The point defect Si(Ge) (4-fold site) in Ge3 In1 Ir4 Sr2 (No. 21) (1 in every 9 substituted) was studied in r²SCAN+D3(BJ)-ATM+SOC, where its substitution energy E_sub equals -0.3 eV.